Simulation summary

* InPbCrF6 (No. 143): DD-r²SCANH largest spin moment on one atom 2.900 μB
* Ta4AuSiC2 (No. 187): PET-MAD-S 1.6 (machine-learned potential) shear modulus (Hill average) 86.77 GPa, Young's modulus (Hill average) 228.7 GPa, elastic constant C11 288.2 GPa, elastic constant C12 125.8 GPa, elastic constant C13 186.6 GPa, elastic constant C33 354.1 GPa